Simulation summary

## loss of one Cl atom from adsorbed SiCl$_{2}$N(CH$_{3}$)$_{2}$ to the Co/Si-terminated CoSi(100) surface, leaving SiClN(CH$_{3}$)$_{2}$* and Cl*
RPBE//rev-vdW-DF2 results
remark: not checked against measurements
reaction energy at infinite separation of the adsorbed species: 0.24 eV

## OH-covered wurtzite ZnO(0001) with 5.6 bridging OH groups per nm², reaction O-H* + O-GaEt2* → (O)2GaEt* + C2H6 (later ligand exchange; following O-H* + GaEt3 → O-GaEt2* + C2H6; the grafted Ga is bonded to one O and one OH of the surface), 1.08 nm² cell
HSE06-D3(BJ)//r²SCAN+rVV10 results
remark: not checked against measurements; the polar slab has an unscreened field
ΔE$_{r}$ at the best site identified, products at infinite separation: 0.66 eV

## *N(CH$_{3}$)$_{2}$ + *NH$_{3}$ → *HN(CH$_{3}$)$_{2}$ + *NH$_{2}$ on the mixed Hf/N-terminated HfN(100) surface
optB88-vdW//rev-vdW-DF2 results
remark: not checked against measurements; the program warned about an electronic state
reaction energy at infinite separation of the adsorbed species: 0.01 eV

## the reaction AlH(CH3)2Cl* + TiCl3* → Al(CH3)2Cl* + TiHCl3* on Al-terminated γ-TiAl(110)
rev-vdW-DF2 results
remark: this method puts whole depositions too far uphill; a bond is so stretched that an adsorbate may be little more than its pieces
reaction energy at infinite separation of the adsorbed species: -0.47 eV

## Mo(cyclo-CCHCHCHCH)(CH$_{2}$CHCH$_{2}$)(CO)$_{2}$* → Mo(CH$_{2}$CHCH$_{2}$)(CO)$_{2}$* + cyclo-CCHCHCHCH* on Mo(110)
optB88-vdW//rev-vdW-DF2 results
remark: this method puts whole depositions too far uphill
reaction energy at infinite separation of the adsorbed species: -0.09 eV

## clean W(110), reaction CH3O3S* + H2 → MeSO3H + H* at a full inhibitor layer of methanesulfonic acid (bound by MeSO3H → CH3SO3* + ½ H2; 6.1 per nm²), 1.48 nm² cell
r²SCAN+rVV10 results
remark: this method missed its lab check on layers' densities and losses
reaction energy to the adsorbed products, relative to the separated reactants: 0.57 eV
net reaction energy with reactants and products at infinite separation: 1.38 eV
desorption energy E$_{des}$ of the gas-phase product: 0.80 eV

## dissociation step *TiH(NH) → *TiH + *NH on the (100) facet of TiN terminated by both N and Ti
rev-vdW-DF2 results
remark: this method puts whole depositions too far uphill
reaction energy at infinite separation of the adsorbed species: 2.38 eV

## bare Cu(111), reaction C6H6 → C6H5* + H* (by C-H scission), 0.88 nm² cell
rev-vdW-DF2//r²SCAN+rVV10 results
remark: not checked against measurements
reaction energy to the adsorbed products, relative to the separated reactants: 0.43 eV

## β-Si$_{3}$N$_{4}$(0001) surface with 6.0 NH$_{2}$/nm² and 6.0 NH/nm², reaction N-SiH2I* + N → N-SiHI* + NH (hydrogen abstraction by a radical; following N-H* + SiH2I2 → N-SiH2I* + HI; the grafted Si is bonded to one NH of the surface), 1.50 nm² cell
RPBE//r²SCAN+rVV10 results
remark: not checked against measurements
reaction energy after byproduct desorption, relative to the separated reactants: -0.08 eV
energy change on going from infinitely separated reactants to surface-bound products, before any desorb: -0.08 eV
desorption energy of the gaseous byproduct: -0.01 eV

## RuF5 + B → RuF4 + BF reaction with all species adsorbed on Ru(0001)
r²SCAN+rVV10//rev-vdW-DF2 results
remark: this method puts whole depositions too far uphill
reaction energy at infinite separation of the adsorbed species: -1.57 eV

## clean Si(001)-(2×1) apart from the reaction site, reaction Cl* + H* → HCl(g) (recombinative desorption) at neighbouring atoms of two dimers in one row (Si-Cl and Sn-H), 2.36 nm² cell
r²SCAN+rVV10 results
remark: not checked against measurements; a state with two lone dangling bonds may have a lower, spin-polarized form
ΔE$_{rxn}$ (separated products): 1.93 eV
ΔE$_{rxn}$ (adsorbed products, before desorption): 1.87 eV
desorption energy E$_{des}$ (gaseous product): 0.07 eV

## otherwise clean silicon (001) surface with 2×1 periodicity and a single phosphorus atom immediately below the reaction site, reaction GeH3* → GeH2* + H* (decomposition of an adsorbed fragment; the group's H moves to a surface Si atom that is three or more bonds from its site, and its Ge atom bonds to a surface Si atom that is two bonds from its site) at the two atoms of one dimer (Si-GeH3 and Si-H), 2.36 nm² cell
r²SCAN+rVV10 results
remark: not checked against measurements; a bare dimer is flat rather than buckled in some state
Δ$_{r}$E: -1.11 eV
reaction energy into the product at the optimal site identified: -1.28 eV

## cyclo[CH$_{2}$CH$_{2}$CH$_{2}$CH$_{2}$CH]* + * → cyclo[CH$_{2}$CH$_{2}$CH$_{2}$CHCH]* + H* over Ir(211)
RPBE//rev-vdW-DF2 results
remark: not checked against measurements
reaction energy at infinite separation of the adsorbed species: -0.86 eV

## amorphous Si$_{40}$O$_{40}$N$_{18}$C$_{10}$H$_{14}$ cell representing SiOCN with 11 at.% H, reaction Si-C + H2O → Si-OH + H-C of one molecule with one Si-C bond, at one 1.86 Å bond picked as typical, with the attacked Si bonded to 2 O, 1 N and 1 C, and the leaving C to 2 H and 2 Si at angles of 109°, 110° and 112° to the bond
r²SCAN on r²SCAN+rVV10 geometries results
remark: the same calculation in r2SCAN+rVV10 missed its lab check on reaction energies; the glass is a bond-switching model
ΔE$_{r}$ with respect to the isolated gas molecule and the empty glass host (exothermic if < 0): -0.07 eV

## the reaction Ru(CH3CH(CH2)CH3)Cl3* → RuCl3* + CH3CH(CH2)CH3* on Al-terminated RuAl(100)
r²SCAN+rVV10//rev-vdW-DF2 results
remark: this method puts whole depositions too far uphill; a bond is so stretched that an adsorbate may be little more than its pieces
reaction energy at infinite separation of the adsorbed species: 0.66 eV

## hydroxylated α-Al2O3(0001), with 15.3 bridging OH per nm², reaction O-H* + O-SiH2I* → (O)2SiH2* + HI (later ligand exchange; following O-H* + SiH2I2 → O-SiH2I* + HI; the grafted Si is bonded to one O of the surface), 1.37 nm² cell
r²SCAN+rVV10 results
remark: not checked against measurements
ΔE$_{r}$ at the best site identified, products at infinite separation: 0.62 eV

## BH$_{2}$OC(CH$_{3}$)(CHC(CH$_{3}$)(O))* → acac* + BH$_{2}$* on Rh(211), acac: acetylacetonate
rev-vdW-DF2 results
remark: not checked against measurements
reaction energy at infinite separation of the adsorbed species: 0.04 eV

## decomposition of adsorbed Ta(NH)Br$_{5}$ to adsorbed Ta(NH)Br$_{4}$ and adsorbed Br on the nitrogen-terminated (10$\bar{1}$1) face of ε-TaN
RPBE//rev-vdW-DF2 results
remark: this method puts whole depositions too far uphill
reaction energy at infinite separation of the adsorbed species: -2.76 eV

## surface reaction TaI$_{5}$* + SiH$_{3}$* ⟶ TaI$_{4}$* + SiH$_{3}$I* on the Si-terminated TaSi$_{2}$(10$\bar{1}$2) slab
rev-vdW-DF2 results
remark: this method puts whole depositions too far uphill
reaction energy at infinite separation of the adsorbed species: 0.15 eV

## hydrogen transfer to the surface (SiH$_{3}$Cl* → SiH$_{2}$Cl* + H*) on Si-terminated C54-TiSi$_{2}$(111) with an initial Cl adatom density of 10.3 nm⁻², 1.36 nm² cell
rev-vdW-DF2 results
remark: not checked against measurements; the surface itself rearranges; the layer rearranges into a lower form than its reference; an adsorbed state may be short-lived; the layer has a lower arrangement that the search missed; may include a further rebuilding of the surface
reaction energy at infinite separation of the adsorbed species: -0.23 eV

## IrCl(CO)3 + AlCl3 → Ir(CO)3 + AlCl4 reaction with all species adsorbed on Al/Ir-terminated IrAl(110)
optB88-vdW//rev-vdW-DF2 results
remark: this method puts whole depositions too far uphill
reaction energy at infinite separation of the adsorbed species: -0.12 eV

## elementary step Nb(CH$_{3}$)$_{3}$Cl$_{2}$(ads) + Si(ads) → Nb(CH$_{3}$)$_{3}$Cl(ads) + SiCl(ads) on the Si-terminated (10$\bar{1}$2) surface of NbSi$_{2}$
optB88-vdW//rev-vdW-DF2 results
remark: this method puts whole depositions too far uphill
reaction energy at infinite separation of the adsorbed species: -0.30 eV

## clean Ge(001)-(2×1), reaction Sn (adatom) + Ge (top layer) → Sn (top layer) + Ge (adatom) (an adatom's exchange into the top layer), 2.56 nm² cell
RPBE//r²SCAN+rVV10 results
remark: not checked against measurements
Δ$_{r}$E: 0.33 eV
reaction energy into the product at the optimal site identified: 0.14 eV

## cleavage of hydrogen from surface-bound SiH$_{2}$N(CH$_{3}$)$_{2}$, with SiHN(CH$_{3}$)$_{2}$ and H both staying adsorbed, on tetragonal MoSi$_{2}$(112) terminated by silicon
rev-vdW-DF2 results
remark: not checked against measurements; the surface itself rearranges
reaction energy at infinite separation of the adsorbed species: -0.10 eV